BaSrMnS3 (Pnma), at 600 K
functional: r2SCAN+rVV10
phonon frequency below which 50% of the heat is carried for a grain size of 100 nm: 50 cm-1
phonon frequency below which 90% of the heat is carried for a grain size of 100 nm: 124 cm-1